RPBE run on SnGa5Ti4 (121) surface (P4/m, No. 83) finished: ΔE_OH* (RPBE) = -1.15 eV, energy of chlorine adsorption with the revised Perdew–Burke–Ernzerhof (RPBE) functional = -1.57 eV, energy of adsorption of Cl minus that of OH using the Hammer–Hansen–Nørskov revised PBE (RPBE) functional = -0.416 eV